First-principles data

compound & case & theory & remark & vacuum-referenced CBM projected on the upper half of the slab [eV] \\
\hline
AlN(10-10) with one NH2 on each top Al and one H on each top N, after adsorption of 8.6 HCl per nm² & A = 0.93 nm² per surface cell & r²SCAN+rVV10 & a rebuilt layer, which a real surface needn't reach & -1.71 \\